First-principles data

Ga₂AuSrGe in Imm2, orthorhombic / r2SCAN / abs. cross section per particle volume (small sphere in water, 400–700 nm) 18 μm²/μm³ / abs. cross section per particle volume (small sphere in water, 700–1350 nm) 4.6 μm²/μm³
Cs3RhCl6 in C2/m / r2SCAN+rVV10 shifted to the HSE06 gap / optical absorption edge at 1 μm⁻¹ (direct transitions only) 3.75 eV / calculated energy difference ΔE (absorption onset minus band gap) 0.13 eV / optical absorption edge at 10 μm⁻¹ (direct transitions only) 5.01 eV / absorption coefficient at 589 nm from direct transitions 0.00 per μm / η_max of an ideal 0.5 μm thick solar cell (direct transitions only) 0.4 %
RuMnBa₄O₈ in Cmmm, orthorhombic / r2SCAN+U shifted to the HSE06 gap / a-axis refractive index at 589 nm 2.44 / refractive index along the b axis at 589 nm 2.41 / RI at 589 nm (along c) 2.44
PdNb₂ in P4/nmm, tetragonal / r2SCAN / absorptive part of the interband relative permittivity at 0.5 eV 67 / absorptive part of the interband relative permittivity at 0.75 eV 57 / absorptive part of the interband relative permittivity at 1 eV 42 / absorptive part of the interband relative permittivity at 1.25 eV 38 / absorptive part of the interband relative permittivity at 1.5 eV 33 / absorptive part of the interband relative permittivity at 2 eV 32
Rb2Li14Pb3O14 in Immm / r2SCAN / K/μ 1.76 / compressional wave velocity 5.32 km s⁻¹ / speed of sound (transverse waves) 3.03 km s⁻¹ / Debye-averaged speed of sound 3.36 km s⁻¹ / Debye temperature T_D 447 K / minimum lattice thermal conductivity κ_min 1.3 W m⁻¹ K⁻¹
Au5Sn6 in C2/m / r2SCAN / NN Au–Sn separation 2.78 Å
nickel monophosphide in Cmc2₁, orthorhombic / r2SCAN / absorptive part of the interband relative permittivity at 0.5 eV 82 / absorptive part of the interband relative permittivity at 0.75 eV 48 / absorptive part of the interband relative permittivity at 1 eV 34 / absorptive part of the interband relative permittivity at 1.25 eV 35 / absorptive part of the interband relative permittivity at 1.5 eV 29 / absorptive part of the interband relative permittivity at 2 eV 20
Al₅GaV₆ in Immm, orthorhombic / r2SCAN / average Bader volume of V 13.4 Å3 / average Bader volume of Ga 19.1 Å3 / average Bader volume of Al 14.8 Å3
Ir₃Co₃Nb₂ in Pm, monoclinic / r2SCAN / electronic density of states N(E_F) with SO coupling 0.48 per eV per atom / cohesive energy with SOC 6.10 eV atom⁻¹
RbCuMn2Cl8 in P-3 / r2SCAN+U+rVV10 / electron effective mass for density of states calculations 3.4 mₑ / electron effective density of states (Nc) at 300 K 1.6e+20 cm^-3 / gap to the next-higher conduction band in the same spin channel 0.04 eV / energy separation to the opposite-spin conduction band minimum 3.88 eV / valence-band hole effective mass 2.8 mₑ / valence band DOS mass 2.5 mₑ
Ga₃AuSr₃Ge₂ in P6̄2m, hexagonal / r2SCAN / abs. cross section per particle volume (small sphere in water, 400–700 nm) 15 μm²/μm³ / abs. cross section per particle volume (small sphere in water, 700–1350 nm) 3.2 μm²/μm³
Ga₂Ni₂Mg in P3̄m1, trigonal / r2SCAN / real permittivity ε′ at 633 nm -2.3 / Im(ε) at 633 nm 9.2